DFT results

At the DFT (r2SCAN) level, K2SrCd2O4 (C2/m) (remark: doubtful) shows a hole mass (harmonic mean over directions) of 1.823 m_e.